First-principles data

Ag3BiSe3 (R3c)
functional: r2SCAN+rVV10
shear modulus: 11 GPa
Young's modulus: 30 GPa

Nb2CuAl3 (R-3m, no. 166)
functional: r2SCAN, from the elastic constants
compressional wave speed in the polycrystal: 7.39 km s⁻¹
v_t (polycrystal): 4.57 km s⁻¹
elastic Debye temperature: 607 K

Y2B4C (Pbam, no. 55)
functional: r2SCAN
magnetic moment per atom: 0.00 μB per atom

CdAlAsSe (R3m, no. 160)
functional: HSE06
computed smallest direct gap: 2.02 eV
computed E_g (with SOC): 1.90 eV

LaSbO4 (P2_1/c, no. 14)
functional: G0W0 from r2SCAN (with r2SCAN's spin-orbit coupling added)
computed min. direct gap (G0W0, incl. SOC): 4.62 eV

BaTa6O16 (Amm2)
functional: r2SCAN
computed band gap E_g: 2.75 eV

TmSb15Br48 (Cm)
functional: HSE06+D3
remark: 4f moments left out
magnetic moment per atom: 0.00 μB per atom

Ni3RuSi4 (Pm, no. 6)
functional: r2SCAN
magnetic moment per atom: 0.00 μB per atom

RhPt2 (Immm)
functional: r2SCAN
magnetic moment per atom: 0.68 μB per atom

BaV2O6 (C222, no. 21)
functional: r2SCAN+U
magnetic moment per atom: 0.00 μB per atom

Li2GeS3 (P6_1, no. 169)
functional: DD-RSH-CAM with spin-orbit coupling
computed excess of the smallest direct bandgap over the fundamental bandgap at the DD-RSH-CAM level: 0.00 eV

HfFe6Ge6 (P6/mmm), (0001) surface
functional: RPBE
RPBE adsorption energy of H: -0.37 eV
ΔE_ads(CH3) at the RPBE level: 0.78 eV
H adsorption energy minus CH3 adsorption energy (RPBE): -1.14 eV

LaMo2SbO9 (C2/c)
functional: HSE06
computed band gap E_g: 4.49 eV

CaAu6Ge2 (P6/mmm, no. 191)
functional: r2SCAN
computed band gap E_g: 0.00 eV

Ga2Te3 (Imm2, no. 44)
functional: r2SCAN+rVV10
enthalpy of formation: -0.37 eV/atom
expt.: Ga2Te3 (F-43m): formation enthalpy = -199 kJ/mol (298 K, calorimetry)

LaMg6Ge2 (C2/m)
functional: r2SCAN
bulk elastic modulus: 49 GPa

MgGa2SnN4 (Pc, no. 7), elements: metals
functional: r2SCAN
lowest antisite pair formation energy: 0.42 eV

CsLa3O5 (Pnma, no. 62)
functional: HSE06
computed band gap E_g: 4.88 eV

Bi(N3)3 (P-1, no. 2)
functional: r2SCAN+rVV10
energy of the next band above the CBM at the same k-point, relative to the CBM: 0.65 eV
smallest energy separation to the next band among states near the valence band maximum: 0.38 eV
m_h* along the lightest direction: 0.74 m_0
maximum eigenvalue of the hole effective-mass tensor: 3.26 m_0
magnitude of the exchange splitting of the valence band edge: 0.00 eV
energy separation to the next band at the valence band maximum: 0.50 eV

(151)-oriented CaGd2Ni2Sn7 surface (Cmmm, no. 65)
functional: r2SCAN
adsorption energy of intact H2 (r²SCAN): -0.21 eV

PbTi2O6 (C2/m, no. 12)
functional: r2SCAN+rVV10
density: 6.16 g/cm^3
ΔE vs. competing phases: 20 meV atom⁻¹
cohesive energy: 5.91 eV/atom

(114)-oriented Cu7AuP8N16 surface (I-4, no. 82)
functional: r2SCAN
remark: may be polar
specific surface energy: 1.42 J/m^2

Fe4CoSiB2 (I4/mcm), (001) surface
functional: r2SCAN
specific surface energy: 2.20 J/m^2

(10-10)-oriented SrLa4Si3O13 surface (P-3, no. 147)
functional: r2SCAN
E_vac − E_VBM: 6.87 eV